Simulation summary

Crystal, Space group, Method, Result
CsTl2InF6, R-3m, r²SCAN shifted to the HSE06 gap, refractive index for 589 nm light polarised normal to the c axis 1.64; RI at 589 nm (along c) 1.62
CsK2TlBr4, P2/m, r²SCAN+rVV10 shifted to the HSE06 gap, n(589 nm) nearly ⊥ bc 1.79; index of refraction for b-polarized light (589 nm) 1.79; RI at 589 nm (9° from the c axis) 1.81